DFT results

Formula & Case & Method & Remark & Lower limit of log10 of the uptake rate on oxidised Mo over that on SiO2 (250 °C) & Lower limit of log10 of the uptake rate on oxidised Mo over that on SiO2 (350 °C) & Upper limit of log10 of the uptake rate on oxidised Mo over that on SiO2 (250 °C) & Upper limit of log10 of the uptake rate on oxidised Mo over that on SiO2 (350 °C) \\
\hline
amorphous MoO3 with 4.1 OH per nm² (a model of molybdenum's native oxide) versus amorphous SiO2 with 4.1 OH per nm² & initial uptake of tricarbonyl(trimethylenemethane)ruthenium with no inhibitor, precursor at 10 Pa & transition-state theory on HSE06-D3(BJ)//r²SCAN+rVV10 (no better than guessing on published processes) & r2SCAN+rVV10 missed its lab check on sticking probabilities; first steps on ideal surfaces, not a film's selectivity; one patch of a glass that a learned potential made; the limits are for a further step that takes 1 s or no time; the reference surface relaxed to a lower form; the slab has a lower form; this approach missed its lab check on selectivity; uptake on oxidised Mo may be too low & 1.4 & -0.6 & 3.7 & 6.1 \\